Calculated properties

[r²SCAN+D3(BJ)] Al2Ga2STe5 (Cm): mean nearest-neighbour (NN) distance of sulfur for a coordination number of 3 = 2.458 Å, mean nearest-neighbour (NN) distance of tellurium for a coordination number of 3 = 2.748 Å
[r²SCAN+D3(BJ)] Ga2SSe2 (Cm): mean nearest-neighbour (NN) distance of sulfur for a coordination number of 3 = 2.433 Å, mean nearest-neighbour (NN) distance of selenium for a coordination number of 3 = 2.486 Å
[r²SCAN+D3(BJ)] Mo4SSe6Te (Cm): mean nearest-neighbour (NN) distance of sulfur for a coordination number of 3 = 2.414 Å, mean nearest-neighbour (NN) distance of tellurium for a coordination number of 3 = 2.699 Å
[r²SCAN+D3(BJ)] Hf2S5Te3Zr2 (Pm): mean nearest-neighbour (NN) distance of sulfur for a coordination number of 3 = 2.553 Å